DFT results

[GGA-PBEsol] ScPdNiGa (F-43m, #216), (110) face, 6.5 Å film: surface energy σ = 1.43 J m⁻²
[r²SCAN+SOC] La5Ag4Al (P4/mmm, #123), (101) face, 11.0 Å film (remark: doubtful: it includes the strain energy of another functional's geometry): surface energy σ = 1.04 J m⁻²
[MACE-MPA-0 (machine-learned potential)] MoPd4 (R-3m, #166), (10-11) face, 7.1 Å film: surface energy σ = 1.72 J m⁻²
[GGA-PBEsol] BaCuBiSe3 (P21/m, #11), (010) face, 4.2 Å film: surface energy σ = 0.42 J m⁻²
[PET-OMAD-S (machine-learned potential)] LaIrPtSi2 (P4/nmm, #129), (100) face, 8.4 Å film: surface energy σ = 1.48 J m⁻²
[r²SCAN+SOC] InAl4As4Sb (R3m), (11-20) surface, 4.1 Å film (remark: doubtful: it includes the strain energy of another functional's geometry): surface energy σ = 0.57 J m⁻²
[HSE06] 4H-silver (P63/mmc, #194), (10-11) face, 11.4 Å film (remark: doubtful: it includes the strain energy of another functional's geometry): surface energy σ = 0.83 J m⁻² [expt.: Ag (Fm-3m): mean surface energy = 1.14 J/m² (crystal-vapour)]
[r²SCAN] Sc2Zr3Zn2 (R3m, #160), (11-20) face, 7.2 Å film: surface energy σ = 1.57 J m⁻²
[GGA-PBEsol] aluminum oxide (Al2O3) (P21/c, #14), (010) face, 6.0 Å film: surface energy σ = 1.13 J m⁻² [expt.: Al2O3 (phase not stated): mean surface energy = 0.905 J/m² (face)]
[SevenNet-l3i5 (machine-learned potential)] ZrTi2SiO8 (Cmmm, #65), (100) face, 9.5 Å film: surface energy σ = 0.93 J m⁻²
[r²SCAN] strontium arsenide (Sr3As2) (Immm, #71), (010) face, 11.9 Å film: surface energy σ = 0.44 J m⁻²
[r²SCAN+SOC] IrPdZnSn (I-4m2), (100) surface, 10.3 Å film (remark: doubtful: it includes the strain energy of another functional's geometry): surface energy σ = 1.23 J m⁻²
[vdW-DF-cx] NbWPd2Si2 (P21/m), (010) surface, 3.7 Å film (remark: doubtful: it includes the strain energy of another functional's geometry): surface energy σ = 2.42 J m⁻²
[MACE-MPA-0 (machine-learned potential)] Ta2W2Mo (R-3m, #166), (0001) face, 13.7 Å film: surface energy σ = 3.54 J m⁻²
[PET-OMAD-S (machine-learned potential)] BaSr2Zn (P4mm, #99), (110) face, 11.4 Å film: surface energy σ = 0.32 J m⁻²
[PET-OMat-S (machine-learned potential)] EuHfS3 (Pnma), (100) surface, 14.1 Å film: surface energy σ = 0.57 J m⁻²
[PET-MAD-S 1.6 (machine-learned potential)] CaScSe2 (P4/nmm, #129), (100) face, 7.9 Å film: surface energy σ = 0.87 J m⁻²
[r²SCAN] NaLiSeO4 (I-4), (100) surface, 13.2 Å film: surface energy σ = 0.36 J m⁻²
[r²SCAN] IrRh2Pt (P4/mmm, #123), (110) face, 9.6 Å film: surface energy σ = 2.69 J m⁻²
[PET-OMat-S (machine-learned potential)] TiPtAu (P4/nmm, #129), (110) face, 9.5 Å film: surface energy σ = 1.34 J m⁻²
[r²SCAN] BaMo3Te3 (P63/m, #176), (0001) face, 11.4 Å film: surface energy σ = 0.76 J m⁻²
[GGA-PBEsol] Cu3In (P63/mmc, #194), (0001) face, 8.6 Å film: surface energy σ = 1.21 J m⁻²
[PET-OMAD-S (machine-learned potential)] Cd6Se5Te (P31m), (10-10) surface, 19.6 Å film: surface energy σ = 0.29 J m⁻²
[MACE-MPA-0 (machine-learned potential)] Sc5Rh6Ga (Immm, #71), (001) face, 13.3 Å film: surface energy σ = 1.61 J m⁻²